SrBa3S4 in P4/mmm was studied in DD-RSH-CAM, where its theoretical minimum direct band gap equals 3.762 eV.
Within GGA-PBEsol, LaSn2 in I4_1/amd is found to have a formation energy per atom of -0.60 eV per atom.